[r2SCAN meta-GGA] Mg in place of Ti at the (131) twin boundary in C54-phase TiSi₂, 1.37 solute atoms per square nanometre, a-axis shortest, c-axis longest (remark: not checked against measurements): E_seg at the most stable site vs. the same site type in bulk TiSi₂ (negative if bound) = -0.50 eV